Calculated properties

gaseous Al(hfac)(CH3)2, 10 Pa in 100 Pa of N2, hfac: hexafluoroacetylacetonate / unimolecular rate theory on ωB97M(2)//PBE0-D3(BJ) (remark: the same calculation in ωB97M-V missed its lab check on main-group rates; faster routes may be missing) / upper-limit log10 k$_{tot}$ (k$_{tot}$ in s⁻¹), single-step unimolecular dissociation, all channels, 100 °C -18.7 / upper-limit log10 k$_{tot}$ (k$_{tot}$ in s⁻¹), single-step unimolecular dissociation, all channels, 200 °C -10.9 / upper-limit log10 k$_{tot}$ (k$_{tot}$ in s⁻¹), single-step unimolecular dissociation, all channels, 300 °C -5.8 / upper-limit log10 k$_{tot}$ (k$_{tot}$ in s⁻¹), single-step unimolecular dissociation, all channels, 400 °C -2.2 / temperature at which the upper bound on the total single-step unimolecular decomposition rate constant reaches 0.01 s⁻¹ 410 °C
gaseous SiH3OCH(CH2N(CH3)2)(CH3), p = 10 Pa, p(N$_2$) = 100 Pa / unimolecular rate theory on ωB97M-V//PBE0-D3(BJ) (remark: this method missed its lab check on main-group rates; faster routes may be missing) / upper-limit log10 k$_{tot}$ (k$_{tot}$ in s⁻¹), single-step unimolecular dissociation, all channels, 100 °C -22.9 / upper-limit log10 k$_{tot}$ (k$_{tot}$ in s⁻¹), single-step unimolecular dissociation, all channels, 200 °C -14.8 / upper-limit log10 k$_{tot}$ (k$_{tot}$ in s⁻¹), single-step unimolecular dissociation, all channels, 300 °C -8.6 / upper-limit log10 k$_{tot}$ (k$_{tot}$ in s⁻¹), single-step unimolecular dissociation, all channels, 400 °C -4.1 / temperature at which the upper bound on the total single-step unimolecular decomposition rate constant reaches 0.01 s⁻¹ 460 °C
gaseous Mo(PhMe)2, 10 Pa in 100 Pa of N2 / unimolecular rate theory on ωB97M-V//PBE0-D3(BJ) (remark: this method missed its lab check on main-group rates; unsure, as CCSD(T) disagrees) / upper-limit log10 k$_{tot}$ (k$_{tot}$ in s⁻¹), single-step unimolecular dissociation, all channels, 100 °C -26.6 / upper-limit log10 k$_{tot}$ (k$_{tot}$ in s⁻¹), single-step unimolecular dissociation, all channels, 200 °C -16.6 / upper-limit log10 k$_{tot}$ (k$_{tot}$ in s⁻¹), single-step unimolecular dissociation, all channels, 300 °C -10.2 / upper-limit log10 k$_{tot}$ (k$_{tot}$ in s⁻¹), single-step unimolecular dissociation, all channels, 400 °C -5.6 / temperature at which the upper bound on the total single-step unimolecular decomposition rate constant reaches 0.01 s⁻¹ 510 °C
gaseous Ru(CH2CHCHCH2)(CO)3, 10 Pa in 100 Pa of N2 / unimolecular rate theory on ωB97M-V//PBE0-D3(BJ) (remark: this method missed its lab check on main-group rates) / upper-limit log10 k$_{tot}$ (k$_{tot}$ in s⁻¹), single-step unimolecular dissociation, all channels, 100 °C -3.8 / upper-limit log10 k$_{tot}$ (k$_{tot}$ in s⁻¹), single-step unimolecular dissociation, all channels, 200 °C 0.9 / upper-limit log10 k$_{tot}$ (k$_{tot}$ in s⁻¹), single-step unimolecular dissociation, all channels, 300 °C 3.8 / upper-limit log10 k$_{tot}$ (k$_{tot}$ in s⁻¹), single-step unimolecular dissociation, all channels, 400 °C 5.4 / temperature at which the upper bound on the total single-step unimolecular decomposition rate constant reaches 0.01 s⁻¹ 135 °C
gaseous Hdmpd, 10 Pa in 100 Pa of N2, Hdmpd: 2,4-dimethyl-1,3-pentadiene, dmpd: 2,4-dimethylpentadienyl / unimolecular rate theory on r2SCAN-D4//PBE0-D3(BJ) (remark: the same calculation in ωB97M-V missed its lab check on main-group rates; faster routes may be missing) / upper-limit log10 k$_{tot}$ (k$_{tot}$ in s⁻¹), single-step unimolecular dissociation, all channels, 100 °C -25.2 / upper-limit log10 k$_{tot}$ (k$_{tot}$ in s⁻¹), single-step unimolecular dissociation, all channels, 200 °C -15.8 / upper-limit log10 k$_{tot}$ (k$_{tot}$ in s⁻¹), single-step unimolecular dissociation, all channels, 300 °C -9.7 / upper-limit log10 k$_{tot}$ (k$_{tot}$ in s⁻¹), single-step unimolecular dissociation, all channels, 400 °C -5.3 / temperature at which the upper bound on the total single-step unimolecular decomposition rate constant reaches 0.01 s⁻¹ 505 °C
gaseous Pt(acac)2, 10 Pa in 100 Pa of N2, acac: acetylacetonate / unimolecular rate theory on r2SCAN-D4//PBE0-D3(BJ) (remark: the same calculation in ωB97M-V missed its lab check on main-group rates) / upper-limit log10 k$_{tot}$ (k$_{tot}$ in s⁻¹), single-step unimolecular dissociation, all channels, 100 °C -20.5 / upper-limit log10 k$_{tot}$ (k$_{tot}$ in s⁻¹), single-step unimolecular dissociation, all channels, 200 °C -11.6 / upper-limit log10 k$_{tot}$ (k$_{tot}$ in s⁻¹), single-step unimolecular dissociation, all channels, 300 °C -5.7 / upper-limit log10 k$_{tot}$ (k$_{tot}$ in s⁻¹), single-step unimolecular dissociation, all channels, 400 °C -1.6 / temperature at which the upper bound on the total single-step unimolecular decomposition rate constant reaches 0.01 s⁻¹ 390 °C
gaseous Al(CH2CHCH2)(CH3)2, p = 10 Pa, p(N$_2$) = 100 Pa / unimolecular rate theory on PBE0-D3(BJ) (remark: the same calculation in ωB97M-V missed its lab check on main-group rates) / upper-limit log10 k$_{tot}$ (k$_{tot}$ in s⁻¹), single-step unimolecular dissociation, all channels, 100 °C -12.9 / upper-limit log10 k$_{tot}$ (k$_{tot}$ in s⁻¹), single-step unimolecular dissociation, all channels, 200 °C -7.4 / upper-limit log10 k$_{tot}$ (k$_{tot}$ in s⁻¹), single-step unimolecular dissociation, all channels, 300 °C -3.8 / upper-limit log10 k$_{tot}$ (k$_{tot}$ in s⁻¹), single-step unimolecular dissociation, all channels, 400 °C -1.2 / temperature at which the upper bound on the total single-step unimolecular decomposition rate constant reaches 0.01 s⁻¹ 365 °C
gaseous PF3, 10 Pa in 100 Pa of N2 / unimolecular rate theory on PBE0-D3(BJ) (remark: the same calculation in ωB97M-V missed its lab check on main-group rates) / upper-limit log10 k$_{tot}$ (k$_{tot}$ in s⁻¹), single-step unimolecular dissociation, all channels, 100 °C -59.5 / upper-limit log10 k$_{tot}$ (k$_{tot}$ in s⁻¹), single-step unimolecular dissociation, all channels, 200 °C -44.2 / upper-limit log10 k$_{tot}$ (k$_{tot}$ in s⁻¹), single-step unimolecular dissociation, all channels, 300 °C -34.3 / upper-limit log10 k$_{tot}$ (k$_{tot}$ in s⁻¹), single-step unimolecular dissociation, all channels, 400 °C -27.4
gaseous CF2O, p = 10 Pa, p(N$_2$) = 100 Pa / unimolecular rate theory on PBE0-D3(BJ) (remark: the same calculation in ωB97M-V missed its lab check on main-group rates) / upper-limit log10 k$_{tot}$ (k$_{tot}$ in s⁻¹), single-step unimolecular dissociation, all channels, 100 °C -57.1 / upper-limit log10 k$_{tot}$ (k$_{tot}$ in s⁻¹), single-step unimolecular dissociation, all channels, 200 °C -42.4 / upper-limit log10 k$_{tot}$ (k$_{tot}$ in s⁻¹), single-step unimolecular dissociation, all channels, 300 °C -32.9 / upper-limit log10 k$_{tot}$ (k$_{tot}$ in s⁻¹), single-step unimolecular dissociation, all channels, 400 °C -26.2
gaseous AlH3(N(CH3)3), 10 Pa in 100 Pa of N2 / unimolecular rate theory on CCSD(T)//PBE0-D3(BJ) (remark: the same calculation in ωB97M-V missed its lab check on main-group rates) / upper-limit log10 k$_{tot}$ (k$_{tot}$ in s⁻¹), single-step unimolecular dissociation, all channels, 100 °C -1.6 / upper-limit log10 k$_{tot}$ (k$_{tot}$ in s⁻¹), single-step unimolecular dissociation, all channels, 200 °C 2.1 / upper-limit log10 k$_{tot}$ (k$_{tot}$ in s⁻¹), single-step unimolecular dissociation, all channels, 300 °C 4.1 / upper-limit log10 k$_{tot}$ (k$_{tot}$ in s⁻¹), single-step unimolecular dissociation, all channels, 400 °C 5.3 / temperature at which the upper bound on the total single-step unimolecular decomposition rate constant reaches 0.01 s⁻¹ 90 °C
gaseous NbI5, p = 10 Pa, p(N$_2$) = 100 Pa / unimolecular rate theory on ωB97M-V//PBE0-D3(BJ) (remark: this method missed its lab check on main-group rates; unsure, as CCSD(T) disagrees) / upper-limit log10 k$_{tot}$ (k$_{tot}$ in s⁻¹), single-step unimolecular dissociation, all channels, 100 °C 1.9 / upper-limit log10 k$_{tot}$ (k$_{tot}$ in s⁻¹), single-step unimolecular dissociation, all channels, 200 °C 3.8 / upper-limit log10 k$_{tot}$ (k$_{tot}$ in s⁻¹), single-step unimolecular dissociation, all channels, 300 °C 4.9 / upper-limit log10 k$_{tot}$ (k$_{tot}$ in s⁻¹), single-step unimolecular dissociation, all channels, 400 °C 5.5
gaseous cyclo[CH2CH2CH2CH2CH2CH2], p = 10 Pa, p(N$_2$) = 100 Pa / unimolecular rate theory on ωB97M-V//PBE0-D3(BJ) (remark: this method missed its lab check on main-group rates; faster routes may be missing) / upper-limit log10 k$_{tot}$ (k$_{tot}$ in s⁻¹), single-step unimolecular dissociation, all channels, 100 °C -39.6 / upper-limit log10 k$_{tot}$ (k$_{tot}$ in s⁻¹), single-step unimolecular dissociation, all channels, 200 °C -27.4 / upper-limit log10 k$_{tot}$ (k$_{tot}$ in s⁻¹), single-step unimolecular dissociation, all channels, 300 °C -19.5 / upper-limit log10 k$_{tot}$ (k$_{tot}$ in s⁻¹), single-step unimolecular dissociation, all channels, 400 °C -13.8 / temperature at which the upper bound on the total single-step unimolecular decomposition rate constant reaches 0.01 s⁻¹ 790 °C
gaseous Al(iPr-amd)Cl2, 10 Pa in 100 Pa of N2, iPr-amd: N,N'-diisopropylacetamidinate / unimolecular rate theory on r2SCAN-D4//PBE0-D3(BJ) (remark: the same calculation in ωB97M-V missed its lab check on main-group rates) / upper-limit log10 k$_{tot}$ (k$_{tot}$ in s⁻¹), single-step unimolecular dissociation, all channels, 100 °C -19.2 / upper-limit log10 k$_{tot}$ (k$_{tot}$ in s⁻¹), single-step unimolecular dissociation, all channels, 200 °C -11.8 / upper-limit log10 k$_{tot}$ (k$_{tot}$ in s⁻¹), single-step unimolecular dissociation, all channels, 300 °C -6.4 / upper-limit log10 k$_{tot}$ (k$_{tot}$ in s⁻¹), single-step unimolecular dissociation, all channels, 400 °C -2.5 / temperature at which the upper bound on the total single-step unimolecular decomposition rate constant reaches 0.01 s⁻¹ 415 °C
gaseous WO2Cl2, p = 10 Pa, p(N$_2$) = 100 Pa / unimolecular rate theory on PBE0-D3(BJ) (remark: the same calculation in ωB97M-V missed its lab check on main-group rates) / upper-limit log10 k$_{tot}$ (k$_{tot}$ in s⁻¹), single-step unimolecular dissociation, all channels, 100 °C -45.1 / upper-limit log10 k$_{tot}$ (k$_{tot}$ in s⁻¹), single-step unimolecular dissociation, all channels, 200 °C -32.3 / upper-limit log10 k$_{tot}$ (k$_{tot}$ in s⁻¹), single-step unimolecular dissociation, all channels, 300 °C -24.1 / upper-limit log10 k$_{tot}$ (k$_{tot}$ in s⁻¹), single-step unimolecular dissociation, all channels, 400 °C -18.4
gaseous Hhfac, 10 Pa in 100 Pa of N2, Hhfac: hexafluoroacetylacetone (enol), hfac: hexafluoroacetylacetonate / unimolecular rate theory on ωB97M-V//PBE0-D3(BJ) (remark: this method missed its lab check on main-group rates; faster routes may be missing) / upper-limit log10 k$_{tot}$ (k$_{tot}$ in s⁻¹), single-step unimolecular dissociation, all channels, 100 °C -31.6 / upper-limit log10 k$_{tot}$ (k$_{tot}$ in s⁻¹), single-step unimolecular dissociation, all channels, 200 °C -20.5 / upper-limit log10 k$_{tot}$ (k$_{tot}$ in s⁻¹), single-step unimolecular dissociation, all channels, 300 °C -13.2 / upper-limit log10 k$_{tot}$ (k$_{tot}$ in s⁻¹), single-step unimolecular dissociation, all channels, 400 °C -8.1 / temperature at which the upper bound on the total single-step unimolecular decomposition rate constant reaches 0.01 s⁻¹ 575 °C
gaseous TaCl3, 10 Pa in 100 Pa of N2 / unimolecular rate theory on r2SCAN-D4//PBE0-D3(BJ) (remark: the same calculation in ωB97M-V missed its lab check on main-group rates; the fastest channel needs a change of spin, so may be far slower; a ground state's spin is unsure) / upper-limit log10 k$_{tot}$ (k$_{tot}$ in s⁻¹), single-step unimolecular dissociation, all channels, 100 °C -50.7 / upper-limit log10 k$_{tot}$ (k$_{tot}$ in s⁻¹), single-step unimolecular dissociation, all channels, 200 °C -37.2 / upper-limit log10 k$_{tot}$ (k$_{tot}$ in s⁻¹), single-step unimolecular dissociation, all channels, 300 °C -28.5 / upper-limit log10 k$_{tot}$ (k$_{tot}$ in s⁻¹), single-step unimolecular dissociation, all channels, 400 °C -22.5